Task: estimate the DD-PBE0 on HSE06 geometries result for a phosphorus-on-aluminum substitution in α-alumina (charge -3, spin 1/2, about C1 symmetry, nucleus: Al with 6 O at 1.83 to 1.98 Å, 4.49 Å from the atom with the most spin) (remark: this charge is never the stable one; the isotropic part lacks core polarization).
Answer: a_iso(²⁷Al) 17.9 MHz and ²⁷Al anisotropic hyperfine constant b (A∥ = a + 2b) 1.18 MHz

Task: estimate the PBEsol on HSE06 geometries result for a vacancy of Al next to a vacancy of N in wurtzite AlN (P63mc) (charge -1, spin 1/2, about Cs symmetry, nucleus: Al with 3 N at 1.82 to 1.84 Å, 3.37 Å from the atom with the most spin) (remark: the isotropic part lacks core polarization).
Answer: a_iso(²⁷Al) 38.2 MHz and ²⁷Al anisotropic hyperfine constant b (A∥ = a + 2b) 10.2 MHz